Crystal; Symmetry; Case; Method; Remark; Result
monoclinic molybdenum diphosphide; No. 12; -; GGA-PBEsol; -; "electronic density of states near the Fermi level (within about 0.2 eV) 0.219 states/eV per atom; structural energy difference relative to the Cmc21 form 17.45 meV per atom"
trigonal SrCaAu2Ga2; No. 164; uniaxial strain ∥ [0001]: -2%; rSCAN; doubtful: the k-mesh, or the interpolation on it, may be too coarse; electronic density of states near the Fermi level (within about 0.2 eV) 0.526 states/eV per atom
trigonal ZrTaSTe3; No. 156; +1.5% (0001) biaxial strain; optB88-vdW; -; "electronic density of states near the Fermi level (within about 0.2 eV) 0.702 states/eV per atom; energy relative to the unstrained structure 3.385 meV per atom; mean in-plane stress (negative in compression) 1.450 GPa"
orthorhombic Li6Cu2In; No. 71; cell parameters taken from Cu2Au6In; r²SCAN; -; electronic density of states near the Fermi level (within about 0.2 eV) 0.328 states/eV per atom
hexagonal ZrVS2Se2; No. 187; -; DFT-LDA; -; "electronic density of states near the Fermi level (within about 0.2 eV) 0.501 states/eV per atom; degree of spin polarisation around EF -52.12 %; highest spin moment of any atom 0.695 μB"
hexagonal Hf6RhSn2; No. 189; -; GGA-PBEsol; -; electronic density of states near the Fermi level (within about 0.2 eV) 0.793 states/eV per atom
trigonal Ir2Ni; No. 164; +1.5% (11-20) biaxial strain; r²SCAN; -; "electronic density of states near the Fermi level (within about 0.2 eV) 1.226 states/eV per atom; ⟨vF⟩ 4.117 10⁵ m/s; energy relative to the unstrained structure 11.78 meV per atom; mean in-plane stress (negative in compression) 9.220 GPa"
Ca5Cd4Sn; P4/mmm; on the lattice of Ca5In4Sn; r²SCAN; -; electronic density of states near the Fermi level (within about 0.2 eV) 0.591 states/eV per atom
Hf5W4; I4/mmm; -; BEEF-vdW; -; electronic density of states near the Fermi level (within about 0.2 eV) 1.177 states/eV per atom
CrB2; R-3m; +1.2% biaxial strain in the (10-10) plane; OFR2; -; "electronic density of states near the Fermi level (within about 0.2 eV) 0.407 states/eV per atom; energy relative to the unstrained structure 4.740 meV per atom; mean in-plane stress (negative in compression) 8.178 GPa"
LuAsSb; P4/nmm; on the lattice of CeAsSb; TM; doubtful: the cell isn't fully relaxed; electronic density of states near the Fermi level (within about 0.2 eV) 0.655 states/eV per atom
tetragonal HfZrCN; No. 99; -; GGA-PBEsol; -; electronic density of states near the Fermi level (within about 0.2 eV) 0.207 states/eV per atom